Calculated properties

Within HSE06 (relaxed in HSE06), one F atom replacing one O atom in a-InGaZnO4 at a reduced density of 5.24 g/cm³ (at an O site originally bonded to Ga at 1.86 Å, Ga at 1.90 Å, Zn at 2.03 Å, Zn at 2.27 Å) (remark: a learned potential made the glass; not checked against measurements; one site in one model; includes a lasting rearrangement of the glass) is found to have a Fermi level, counted upwards from the conduction band minimum, at which the ion takes two electrons and parts into a neutral O vacancy and a distant ion (charge +1) of 0.52 eV.